DFT results

Formula	Case	Method	Remark	E$_a$(from adsorbed state, 250 °C) in the Arrhenius rate law [eV]	log10 of the pre-exponential factor for the reaction from the adsorbed state in s⁻¹ at 250 °C	log10 of the forward rate constant from the adsorbed state (s⁻¹) at 250 °C	log10 of the rate constant of the reverse reaction in s⁻¹ at 250 °C	Arrhenius-form activation energy for release of the gaseous product from the surface at 250 °C [eV]	lg(A/s⁻¹), desorption of the gaseous product, T = 250 °C
amorphous SiO$_2$ with 4.1 OH/nm²	reaction CH3O3S* + H2O → MeSO3H + OH* at a full inhibitor layer of methanesulfonic acid (bound by MeSO3H + OH* → CH3SO3* + H2O; 3.4 per nm²), supercell area 1.45 nm², p$_{gas}$ = 10 Pa	transition-state theory on r2SCAN+rVV10	this method missed its lab check on layers' densities and losses; one patch of a glass that a learned potential made; the slab has a lower form	0.81	10.6	2.8	6.4	0.69	17.7